compound & case & method & remark & result \\
\hline
gas-phase reaction TeH(vinyl) → Te + C2H4 & - & PBE0-D3(BJ) & not checked against measurements; spin-orbit coupling is treated only roughly & molar enthalpy of reaction, Δ_rH_m, at 298 K 79.5 kJ/mol; reaction entropy at a temperature of 298 K and a pressure of 1 bar 95 J/(mol K) \\
the gas-phase ligand exchange PtCl2(CO)2 + SiH3N(CH3)2 → Pt(N(CH3)2)Cl(CO)2 + SiH3Cl & - & ωB97M-V//ωB97X-D3(BJ) & not checked against measurements & H(products) − H(reactants) at 298 K 41.7 kJ/mol; free enthalpy of reaction Δ_rG at 100 °C and 1 bar 48.5 kJ/mol; free enthalpy of reaction Δ_rG at 200 °C and 1 bar 50.6 kJ/mol; free enthalpy of reaction Δ_rG at 300 °C and 1 bar 52.7 kJ/mol; free enthalpy of reaction Δ_rG at 400 °C and 1 bar 54.9 kJ/mol \\
gas-phase reaction CH2ICHO → CH2CHO + I & - & CCSD(T)//PBE0-D3(BJ) & - & 298 K enthalpy of reaction 198.4 kJ/mol \\
gas-phase reaction Si(NEtMe)4 + H2S → Si(NEtMe)3(SH) + HNEtMe & - & ωB97M(2)//PBE0-D3(BJ) & not checked against measurements & molar enthalpy of reaction, Δ_rH_m, at 298 K 4.3 kJ/mol \\
gas-phase reaction Al(N(CH3)2)2(dmap) → Al(N(CH3)2)(dmap) + N(CH3)2 & dmap: 1-dimethylamino-2-propoxide & ωB97M-V//PBE0-D3(BJ) & not checked against measurements & 298 K enthalpy of reaction 410.6 kJ/mol \\
ligand-exchange pathway from BCl3 + Zn(C2H5)2 to BCl2CH2CH3 + Zn(C2H5)Cl in the gas phase & - & r²SCAN-D4//ωB97X-D3(BJ) & not checked against measurements & H(products) − H(reactants) at 298 K -111.6 kJ/mol \\
gas-phase reaction Ge(vinyl)Cl3 → GeHCl3 + C2H2 & - & CCSD(T)//PBE0-D3(BJ) & not checked against measurements & molar enthalpy of reaction, Δ_rH_m, at 298 K 176.5 kJ/mol \\
gas-phase reaction Ru(CH2CHCH2)2(cod) → Ru(cod) + CH2CHCH2CH2CHCH2 & cod: 1,5-cyclooctadiene & PBE0-D3(BJ) & not checked against measurements & 298 K enthalpy of reaction 265.4 kJ/mol; entropy change on reaction at a temperature of 298 K and a pressure of 1 bar 235 J/(mol K) \\
gas-phase reaction Ga(OEt)3 → Ga(OH)(OEt)2 + C2H4 & - & ωB97M(2)//PBE0-D3(BJ) & not checked against measurements & molar enthalpy of reaction, Δ_rH_m, at 298 K 54.0 kJ/mol \\
gas-phase abstraction Ir(EtCp)(chd) + CH3 → Ir(cyclo[CH2CHCHCHCHCH])(EtCp) + CH4 & chd: 1,3-cyclohexadiene & PBE0-D3(BJ)//ωB97X-D3(BJ) & the same calculation in ωB97M-V missed its lab check on transition metals' reaction enthalpies & H(products) − H(reactants) at 298 K -65.1 kJ/mol \\
gas-phase reaction MoO2Br2 + Si(OH)(CH3)(OSiH3)2 → MoO2(OSi(CH3)(OSiH3)2)Br + HBr & second reactant: a molecular model of a silanol beside a methyl; surface modeled: a low-k organosilicate & PBE0-D3(BJ)//ωB97X-D3(BJ) & not checked against measurements & H(products) − H(reactants) at 298 K 0.3 kJ/mol \\
gas-phase reaction AlH2(MeCp) → AlH3 + cyclo[C(CH2)CHCHCHCH] & - & r²SCAN-D4//PBE0-D3(BJ) & the same calculation in ωB97M-V missed its lab check & 298 K enthalpy of reaction 212.5 kJ/mol \\
gas-phase reaction Al(iPr-amd)Cl2 → Al(CH3)Cl2 + CH3CH(CH3)NCNCH(CH3)CH3 & iPr-amd: N,N'-diisopropylacetamidinate & optB88-vdW//PBE0-D3(BJ) & not checked against measurements & 298 K enthalpy of reaction 263.1 kJ/mol \\
gas-phase reaction Hf(MeCp)Et3 → Hf(MeCp)HEt2 + C2H4 & - & ωB97M-V//PBE0-D3(BJ) & not checked against measurements & molar enthalpy of reaction, Δ_rH_m, at 298 K 116.8 kJ/mol; G(products) − G(reactants) at 298 K and 1 bar 74 kJ/mol; G(products) − G(reactants) at 500 K and 1 bar 42 kJ/mol; G(products) − G(reactants) at 700 K and 1 bar 9 kJ/mol \\
gas-phase reaction Si(CH3)3(OCH(CH2N(CH3)2)(CH3)) → Si(CH3)3(OCH(CH2NCH3)(CH3)) + CH3 & - & r²SCAN-D4//PBE0-D3(BJ) & not checked against measurements & 298 K enthalpy of reaction 284.2 kJ/mol \\
gas-phase abstraction pathway from B(CH3)3 + H to B(CH2)(CH3)2 + H2 & - & ωB97M-V//ωB97X-D3(BJ) & - & H(products) − H(reactants) at 298 K -30.4 kJ/mol; free enthalpy of reaction Δ_rG at 100 °C and 1 bar -39.8 kJ/mol; free enthalpy of reaction Δ_rG at 200 °C and 1 bar -43.0 kJ/mol; free enthalpy of reaction Δ_rG at 300 °C and 1 bar -46.4 kJ/mol; free enthalpy of reaction Δ_rG at 400 °C and 1 bar -49.8 kJ/mol \\